First-principles data

compound & system & functional & remark & result \\
\hline
uncovered (111) face of CoSi$_2$ with a terminal silicon–cobalt–silicon trilayer & surface Si atom (bonded to 3 Co and 3 Si, and to C of the adsorbate; 0.1 Å below the adsorbate-free surface's top heavy atom) beside intact adsorbed NiCp2, coverage = 0.91/nm2 & r²SCAN ΔSCF on r²SCAN+rVV10 geometries & its lab check passed, but had no case like this; partly dissociated, with a bond stretched by over 18% & E$_B$(Si 2p3/2) (E$_F$ = 0, calibrated to one experimental line) 99.27 eV; Si 2p3/2 binding energy shift relative to the substrate peak -0.12 eV; initial-state term of ΔE$_B$(Si 2p3/2) relative to the substrate line -0.04 eV; final-state (screening) contribution to the Si 2p3/2 binding energy shift from the substrate line -0.08 eV \\
adsorbate-free Ta (110) facet & Si atom (in ClSi; bonded to Cl, and to 4 Ta of the surface) of reacted SiCl4 (split into ClSi (on Ta) and 3 × Cl (on Ta)), coverage = 0.81/nm2 & RPBE ΔSCF on r²SCAN+rVV10 geometries & its lab check passed, but had no case like this; other products may be lower & E$_B$(Si 2p3/2) (E$_F$ = 0, calibrated to one experimental line) 99.00 eV \\
clean (0001) surface of β-Si$_3$N$_4$ & surface Si atom (bonded to 3 N, and to I of the adsorbate; 0.3 Å below the adsorbate-free surface's top heavy atom) beside reacted SiH2I2 (split into H2ISi (on N and Si) and I (on Si)), coverage = 0.67/nm2 & HSE06 ΔSCF on r²SCAN+rVV10 geometries & its lab check passed, but had no case like this; the surface is metastable, as it has a lower form; other products may be lower & BE(Si 2p3/2) relative to E$_{vac}$ of the surface prior to adsorption (single-line experimental calibration) 107.14 eV; Si 2p3/2 binding energy shift relative to the substrate peak 0.32 eV \\
Si(100)-(2×1), with one Cl on each dimer atom & surface Si atom (bonded to Cl and 2 Si, and to B of the adsorbate; 1.9 Å below the adsorbate-free surface's top heavy atom) beside reacted BH3 (inserted into a surface Si-Si bond), coverage 0.85 per nm² & r²SCAN ΔSCF on r²SCAN+rVV10 geometries & its lab check passed, but had no case like this; other products may be lower & BE(Si 2p3/2) relative to E$_{vac}$ of the surface prior to adsorption (single-line experimental calibration) 105.49 eV; Si 2p3/2 binding energy shift relative to the substrate peak 0.57 eV; initial-state term of ΔE$_B$(Si 2p3/2) relative to the substrate line 0.17 eV; final-state (screening) contribution to the Si 2p3/2 binding energy shift from the substrate line 0.40 eV \\
p(2×2) asymmetric-dimer phase of clean Si$_{0.5}$Ge$_{0.5}$(100) & surface Si atom (bonded to 3 Ge, and to F of the adsorbate; 0.5 Å below the adsorbate-free surface's top heavy atom) beside reacted SiF4 (split into F3Si (on Ge) and F (on Si)), coverage = 0.82/nm2 & HSE06 ΔSCF on r²SCAN+rVV10 geometries & its lab check passed, but had no case like this; one random arrangement of the alloy; other products may be lower & BE(Si 2p3/2) relative to E$_{vac}$ of the surface prior to adsorption (single-line experimental calibration) 105.37 eV; Si 2p3/2 binding energy shift relative to the substrate peak 1.14 eV \\
adsorbate-free Cu (111) facet & Si atom (bonded to 3 F, and to Cu of the surface) of intact adsorbed SiF3, coverage = 1.14/nm2 & PBEsol ΔSCF on r²SCAN+rVV10 geometries & its lab check passed, but had no case like this & E$_B$(Si 2p3/2) (E$_F$ = 0, calibrated to one experimental line) 101.62 eV \\
dried amorphous SiO2, with strained, exposed Si and 1.4 free OH per nm² & surface Si atom (bonded to 4 O, and to N of the adsorbate; 1.5 Å below the adsorbate-free surface's top heavy atom) beside intact adsorbed (3-aminopropyl)triethoxysilane, coverage 0.69 per nm² & HSE06 ΔSCF on r²SCAN+rVV10 geometries & its lab check passed, but had no case like this; one small patch, and a learned potential made the glass; the surface is metastable, as it has a lower form & BE(Si 2p3/2) relative to E$_{vac}$ of the surface prior to adsorption (single-line experimental calibration) 109.23 eV; Si 2p3/2 binding energy shift relative to the substrate peak 0.38 eV \\